Computed values

Calculations on a shorted capacitor of tetragonal (P4mm) BaTiO3 (001) on SrO-ended SrRuO3(001) and under Ag(001) (17 cation planes thick, ending in TiO2, cubic perovskite SrRuO3 and fcc Ag strained to fit the film, abrupt single-domain model, polarized away from the top interface, at the interface that the polarization points toward) with r2SCAN+rVV10 (remark: not checked against measurements) yield a 2D density of Ti(film)···Sr(electrode) close contacts of 25.4 per nm², a minimum d(Ti–Sr) across the interface (film Ti, electrode Sr) of 3.41 Å, an average Ti–Sr contact length (Ti in the film, Sr in the electrode) of 3.41 Å, a 2D density of Ba(film)···Sr(electrode) close contacts of 6.4 per nm², a minimum d(Ba–Sr) across the interface (film Ba, electrode Sr) of 4.01 Å and an average Ba–Sr contact length (Ba in the film, Sr in the electrode) of 4.01 Å.
With r2SCAN, we obtain for an O atom (bonded to 3 In; 3.47 Å from the defect) at interstitial H (charge -1; as a hydroxyl; nearest metals In at 2.6 Å, In at 2.7 Å, In at 2.9 Å, In at 3.2 Å and In at 3.2 Å) in In2O3 in the amorphous phase (remark: such values missed their lab check; a learned potential made the glass; metals trap two of the electrons, and in HSE06 such forms are almost never as stable as charge +1; includes a lasting rearrangement of the glass) a NQCC C_Q for ¹⁷O of 4.08 MHz and an EFG asymmetry parameter η of 0.54.